r2SCAN+rVV10 gives RuCp2 adsorbed on Mo(110), with half a layer of O in threefold hollows (2×1) (coverage 0.89 per nm², intact) (remark: not checked against measurements) an Ead (negative values indicate attraction to the surface) of -0.82 eV. rev-vdW-DF2 predicts that Co(iPr-dad)2 adsorbed on Al/Co-terminated CoAl(110) (iPr-dad: 1,4-diisopropyl-1,4-diazabutadiene) (remark: this method missed its lab check) has an adsorption energy, with more negative values meaning stronger binding of -2.08 eV and a reaction energy to form it from solid cobalt and gaseous CH₄, NH₃ and H₂ of 13.94 eV. rev-vdW-DF2 gives Si2H6 adsorbed on Ni/Si-terminated NiSi(111) (remark: this method missed its lab check; some starts fell apart, so it may be short-lived) an adsorption energy, with more negative values meaning stronger binding of -0.45 eV and an energy of formation from SiH₄(g) and H₂(g) of -0.34 eV. rev-vdW-DF2 predicts that tricarbonyl(2,3-dimethylbutadiene)ruthenium adsorbed on TiN(111), with a full layer of O in the places of the next N, and H on one O in three (coverage 1.08 per nm², intact) (remark: not checked against measurements; an idealized termination) has an Ead (negative values indicate attraction to the surface) of -0.73 eV. optB88-vdW//rev-vdW-DF2 predicts that MoO2Cl2 adsorbed on Mo/N-terminated β-Mo2N(001) (remark: the same calculation in rev-vdW-DF2 missed its lab check) has an adsorption energy, with more negative values meaning stronger binding of -5.46 eV and a reaction energy to form it from solid molybdenum and gaseous HCl, H₂O and H₂ of -6.30 eV. HSE06-D3//r2SCAN+rVV10 gives SiH2I2 adsorbed on hydroxylated bixbyite Y2O3(111), with 3.1 bridging OH per nm² (coverage 0.52 per nm², intact) (remark: not checked against measurements; at best metastable, as a reacted form is lower in r2SCAN+rVV10) an Ead (negative values indicate attraction to the surface) of -2.29 eV. r2SCAN+rVV10 gives adsorbed BCl₃ on clean In₀.₅Ga₀.₅As(110) (coverage 0.69 per nm², intact) (remark: this method missed its lab check; the alloy is an ordered stand-in) an Ead (negative values indicate attraction to the surface) of -1.22 eV. optB88-vdW//rev-vdW-DF2 predicts that CO₂ on O/Ru(0001) at an O precoverage of 5.9 atoms/nm² (1.02 nm² cell) (remark: the same calculation in rev-vdW-DF2 missed its lab check on clean surfaces) has an adsorption energy, with more negative values meaning stronger binding of -0.39 eV. RPA+rSE@PBEsol//r2SCAN+rVV10 gives HNMe2 adsorbed on amorphous HfO2 with 6.7 OH per nm² (coverage 0.84 per nm², intact) (remark: not checked against measurements; one small patch, and a learned potential made the glass) an Ead (negative values indicate attraction to the surface) of -1.39 eV. rev-vdW-DF2 predicts that NO adsorbed on Ni-terminated δ-Ni₂Si(100) (axes b < a < c) (remark: this method missed its lab check) has an adsorption energy, with more negative values meaning stronger binding of -2.17 eV and a formation energy taking NH₃(g), H₂O(g) and H₂(g) as reference states of 2.05 eV. ωB97M-V//r2SCAN+rVV10 gives Ti(NMe2)4 adsorbed on bare AlN(10-10) (coverage 0.59 per nm², intact) (remark: not checked against measurements; partly dissociated, with a bond stretched by over 18%) an Ead (negative values indicate attraction to the surface) of -4.99 eV. rev-vdW-DF2//r2SCAN+rVV10 predicts that HexSH adsorbed on amorphous SiO2 with 4.1 OH per nm² (coverage 0.69 per nm², intact) (remark: the same calculation in r2SCAN+rVV10 missed its lab check; one small patch, and a learned potential made the glass; the surface is metastable, as it has a lower form) has an Ead (negative values indicate attraction to the surface) of -0.99 eV. optB88-vdW//rev-vdW-DF2 predicts that AlF₃/W(110) (remark: the same calculation in rev-vdW-DF2 missed its lab check) has an adsorption energy, with more negative values meaning stronger binding of -2.00 eV and a ΔEf (vs. Al(s), HF(g), H₂(g)) of -6.07 eV. RPA+rSE@PBEsol//r2SCAN+rVV10 gives GaMe3 adsorbed on bare monoclinic ZrO2(-111) (coverage 0.75 per nm², intact) (remark: not checked against measurements) an Ead (negative values indicate attraction to the surface) of -1.48 eV. optB88-vdW//rev-vdW-DF2 predicts that H₂ adsorbed on the Al/Sc termination of Al₃Sc(111) (remark: the same calculation in rev-vdW-DF2 missed its lab check) has an adsorption energy, with more negative values meaning stronger binding of -0.27 eV. HSE06-D3//r2SCAN+rVV10 gives MoF₆ on amorphous Si₃N₄ (4.3 NH₂ and 4.3 NH per nm²) (coverage 0.86 per nm², intact) (remark: not checked against measurements; the gap nearly closes, so it's sensitive to the cell and method; one small patch, and a learned potential made the glass; the surface is metastable, as it has a lower form; at best metastable, as a reacted form is lower in r2SCAN+rVV10) an Ead (negative values indicate attraction to the surface) of -1.15 eV. RPBE gives adsorbed CH₂ on bare Ir(111) (coverage 0.98 per nm², intact) (remark: the same calculation in r2SCAN+rVV10 missed its lab check; at best metastable, as a reacted form is lower in r2SCAN+rVV10) an Ead (negative values indicate attraction to the surface) of -3.83 eV. optB88-vdW//rev-vdW-DF2 predicts that TaF4 adsorbed on Al-terminated Al3Ta(110) (remark: the same calculation in rev-vdW-DF2 missed its lab check) has an adsorption energy, with more negative values meaning stronger binding of -3.15 eV and a ΔEf (vs. Ta(s), HF(g), H₂(g)) of -6.38 eV. vdW-DF2 gives adsorbed HBr on bare Ti(0001) (coverage 0.84 per nm², intact) (remark: the same calculation in r2SCAN+rVV10 missed its lab check; at best metastable, as a reacted form is lower in r2SCAN+rVV10) an Ead (negative values indicate attraction to the surface) of -0.31 eV. rev-vdW-DF2 gives adsorbed CF₄ on bare Cu(111) (coverage 1.14 per nm², intact) (remark: the same calculation in r2SCAN+rVV10 missed its lab check) an Ead (negative values indicate attraction to the surface) of -0.14 eV. HSE06-D3//r2SCAN+rVV10 gives NMe3 adsorbed on bare α-MoO3(010) (coverage 0.77 per nm², intact) (remark: the gap nearly closes, so it's sensitive to the cell and method) an Ead (negative values indicate attraction to the surface) of -0.26 eV. RPBE-D3//r2SCAN+rVV10 gives MgCp2 adsorbed on Si(100)-(2×1), with one Cl on each dimer atom (coverage 0.85 per nm², intact) (remark: not checked against measurements) an Ead (negative values indicate attraction to the surface) of -0.42 eV. r2SCAN+rVV10//rev-vdW-DF2 predicts that CH4 adsorbed on Si-terminated tetragonal MoSi2(112) (remark: the same calculation in rev-vdW-DF2 missed its lab check) has an adsorption energy, with more negative values meaning stronger binding of -0.14 eV. optB88-vdW//rev-vdW-DF2 predicts that SiFI3 adsorbed on Si-terminated PtSi(011) (axes b < a < c) (remark: the same calculation in rev-vdW-DF2 missed its lab check; a pose with a barely broken bond is lower; some starts fell apart, so it may be short-lived) has an adsorption energy, with more negative values meaning stronger binding of -0.77 eV and an E_f (vs. HF(g), SiH₄(g), HI(g), H₂(g)) of -4.04 eV.